Calculated properties

With HISS, we obtain for an Al substitutional on C in 4H-SiC (on the quasi-cubic site of C, net spin 1 μB at charge +2 and 2 μB at charge +1, in a metastable form at charge +1) (remark: the same atoms are lower as another defect; the spin is unsure; such barriers missed their lab check, and real ones can be far lower) a classical barrier for electron capture at charge state +2 (configuration-coordinate diagram) of 1.67 eV and an electron capture barrier from Marcus theory (initial charge state +2) of 0.54 eV.